DFT results

We ran PBEsol on S2Se2SnZn2 in No. 3 and found that its electron effective mass is 0.14 electron masses.